## Si in Fd$\bar{3}$m, No. 227, Cu substituting for Si at the 30° Shockley partial, Burgers vector 1/6⟨112⟩, line along ⟨110⟩, glide plane (111), core structure: glide set, with its core atoms paired along the line, one defect per 15.4 Å of line
HSE06 on r²SCAN geometries results
remark: the same calculation in r2SCAN missed its lab check
defect–dislocation binding energy at E$_{F}$ = E$_{V}$ + 0.16 eV, positive for attraction: 1.39 eV
defect–dislocation binding energy at E$_{F}$ = E$_{V}$ + 1.11 eV, positive for attraction: 1.32 eV

## SiC in P63mc, W on Si's site at the C core of the basal 90° Shockley partial, 4H polytype, Burgers vector 1/3⟨1-100⟩, line along ⟨11-20⟩, glide plane (0001), core structure: glide set, with the double-period reconstruction, one defect per 12.3 Å of line
HSE06 on r²SCAN geometries results
remark: the same calculation in r2SCAN missed its lab check in Si
defect–dislocation binding energy at midgap E$_{F}$, q = 0 at the core and q = +1 in the bulk, positive for attraction: 1.98 eV
segregation energy to the dislocation for charge state +2, sign chosen so that positive means attraction: 0.80 eV
segregation energy to the dislocation for charge state +1, sign chosen so that positive means attraction: 1.10 eV
segregation energy to the dislocation for charge state 0, sign chosen so that positive means attraction: 2.10 eV

## Ta in Im-3m, interstitial S at the 1/2⟨111⟩ 71° mixed dislocation, Burgers vector 1/2⟨111⟩, line along ⟨111⟩, glide plane (110), one defect per 8.5 Å of line
RPBE on PBEsol geometries results
remark: the same calculation in r2SCAN missed its lab check
defect–dislocation binding energy, positive for attraction: 1.42 eV